LaY3HfZr3O14 in R-3m
functional: SevenNet-0 (machine-learned potential)
ΔH$_{f}$: -3.49 eV/atom

tetragonal Ca$_{4}$Sb$_{2}$S in I$\bar{4}$2d, neutral vacant Ca site, 28-atom supercell
functional: DD-RSH-CAM
maximum spin magnetic moment on a single atom: 0.094 μ_B

cubic TiAuCu$_{2}$ in Fm$\bar{3}$m
functional: OFR2
average volume per atom: 13.7 Å3/atom

orthorhombic SrNiAl$_{2}$(001) slab in Cmcm, 10.7 Å slab
functional: PBEsol
remark: doubtful
DOS near E$_{F}$ (about ±0.2 eV): 0.646 states/eV per atom